First-principles data

Task: estimate the r2SCAN+rVV10 result for a neutral vacancy on the selenium sublattice in As4PSe3Y8 (space group No. 166) (32 atoms/cell).
Answer: density of states within about 0.4 eV of the Fermi energy 0.302 states/eV per atom

Task: estimate the OFR2 result for Au3Cu (space group Pm-3m).
Answer: density of states within about 0.4 eV of the Fermi energy 0.296 states/eV per atom

Q: What does HSE06 give for a neutral vacancy on the palladium sublattice (site 2 of 3) in AgPd5 (space group No. 123) (in the palladium-rich limit, using a cell of 54 atoms) (remark: doubtful: it includes the strain energy of another functional's geometry)?
A: The defect formation enthalpy ΔHf is 1.35 eV.

Task: estimate the TASK result for the (010) surface of TiW (space group Cmme) (6.8 Å film).
Answer: density of states within about 0.2 eV of the Fermi energy 1.534 states/eV per atom